First-principles data

Q: What does DFT (PBEsol) give for CuNi4Zn5 [P4/mmm]?
A: The frequency of the lowest Γ-point optical mode (negative values denote imaginary frequencies) is 68.18 1/cm, the phonon resistivity ρph perpendicular to c at T = 300 K is 5.783 micro-ohm cm, the phonon contribution to the c-axis resistivity at 300 K is 3.339 micro-ohm cm, the EPC constant λ is 0.154 and the electronic mean free path at T = 300 K is 22.66 nm.

Task: estimate the DFT (LDA) result for S2Ti [P4_2/mnm].
Answer: frequency of the lowest Γ-point optical mode (negative values denote imaginary frequencies) 52.03 1/cm

Task: estimate the DFT (PBEsol) result for BeHgTe3Zn [Cc].
Answer: frequency of the lowest Γ-point optical mode (negative values denote imaginary frequencies) 31.72 1/cm

Task: estimate the DFT (PBEsol) result for chalcopyrite As2SiZn.
Answer: frequency of the lowest Γ-point optical mode (negative values denote imaginary frequencies) 72.18 1/cm